DFT results

At the PBE level, NbZrO4 (P-4m2) ((001) plane strained biaxially by +2.4%) shows a strain energy per atom of 21.38 meV/atom and a mean in-plane normal stress in the tension-positive convention of 12.24 GPa.

At the CHGNet 0.3.0 (machine-learned potential) level, Ta2NbSi6 (C222) ((001) plane strained biaxially by -1%) shows a strain energy per atom of 1.996 meV/atom and a mean in-plane normal stress in the tension-positive convention of -2.147 GPa.

According to rev-vdW-DF2, Mo2SeTe3 (P-6m2) (+0.5% biaxial strain in the (0001) plane) has a strain energy per atom of 0.503 meV/atom and a mean in-plane normal stress in the tension-positive convention of 0.785 GPa.

At the vdW-DF-cx level, 2H-SnS2 (P-3m1) (+1.8% shear strain between [1-100] and [0001]) shows a strain energy per atom of 0.323 meV/atom and a σ_shear of 0.251 GPa.

At the PBEsol level, In4GaP3Sb2 (R3m) (-1.5% biaxial strain in the (0001) plane) shows a strain energy per atom of 4.337 meV/atom and a mean in-plane normal stress in the tension-positive convention of -1.647 GPa.

At the PBE level, GaAl2PAs2 (P3m1) ([0001] axis strained uniaxially by -1%) shows a strain energy per atom of 0.922 meV/atom and a uniaxial stress σ (positive in tension) of -1.292 GPa.

At the MACE-MPA-0 (machine-learned potential) level, ZnO ((0001) plane strained biaxially by -1.5%) shows a strain energy per atom of 3.831 meV/atom and a mean in-plane normal stress in the tension-positive convention of -3.342 GPa.

According to SevenNet-0 (machine-learned potential), La3TiAl2O9 (Cmmm) (-0.8% biaxial strain in the (001) plane) has a strain energy per atom of 1.268 meV/atom and a mean in-plane normal stress in the tension-positive convention of -2.220 GPa.

At the PET-MAD-S 1.6+D3(BJ) (machine-learned potential) level, nevskite (BiSe) ((0001) plane strained biaxially by -0.8%) shows a strain energy per atom of 0.696 meV/atom and a mean in-plane normal stress in the tension-positive convention of -0.466 GPa.

At the PBE level, K4ZnP2 (R-3m) ((0001) plane strained biaxially by +1%) shows a strain energy per atom of 1.051 meV/atom and a mean in-plane normal stress in the tension-positive convention of 0.461 GPa.

According to Stillinger-Weber (force field), 8H-ZnS ((0001) plane strained biaxially by -3%) has a strain energy per atom of 17.31 meV/atom and a mean in-plane normal stress in the tension-positive convention of -5.795 GPa.

At the r2SCAN level, cubic perovskite SrNbO3 (Pm-3m) (-0.5% biaxial strain in the (001) plane) shows a strain energy per atom of 0.903 meV/atom and a mean in-plane normal stress in the tension-positive convention of -1.998 GPa.